First-principles data

We ran HSE06 with spin-orbit coupling where it matters on indium hydroxide (In(OH)3) (R-3) (carriers: electrons) and found that its mean electron mass is 0.38 electron masses. We ran HSE06 with spin-orbit coupling where it matters, over all directions on LuZn2AuTe4 (R3m) (carriers: electrons) and found that its mean electron mass is 0.54 electron masses. We ran HSE06 with spin-orbit coupling where it matters, over all directions on PbSn2PoTe2 (I4/mmm) and found that its mean electron mass is 0.17 electron masses. When lutetium stannate (Lu2Sn2O7) (P4_12_12) is calculated with r2SCAN, without spin-orbit coupling, over all directions, the mean electron mass is 0.40 electron masses. When ordered In0.5Al0.5S (I4/mcm) is calculated with HSE06 with spin-orbit coupling where it matters, over all directions, the mean electron mass is 0.15 electron masses. We ran r2SCAN, without spin-orbit coupling, over all directions on Ag2ZnSiO4 (C222_1) and found that its mean electron mass is 0.39 electron masses. We ran HSE06 with spin-orbit coupling where it matters, over all directions on GeSbTe3 (R-3) (carriers: both) and found that its mean electron mass is 0.13 electron masses. When GaGeSe (P-3m1) is calculated with HSE06 with spin-orbit coupling where it matters, the mean electron mass is 0.13 electron masses.